Simulation summary

Q: What does DFT-PBEsol give for Au$_3$SnBi$_2$ (#69)?
A: The V/N is 24 Å^3/atom.